Simulation summary

According to PET-OMat-S (machine-learned potential), C<sub>4</sub>CoNb<sub>3</sub> (Pm-3m) (remark: doubtful: the cell and its end members may not have kept one structure) has an enthalpy of mixing ΔH<sub>mix</sub> from the Fm-3m end members NbC and CoC of 71.52 meV/atom. According to HSE06, C<sub>4</sub>Co<sub>3</sub>Nb (Pm-3m) (remark: doubtful: the cell and its end members may not have kept one structure) has an enthalpy of mixing ΔH<sub>mix</sub> from the Fm-3m end members NbC and CoC of 75.93 meV/atom.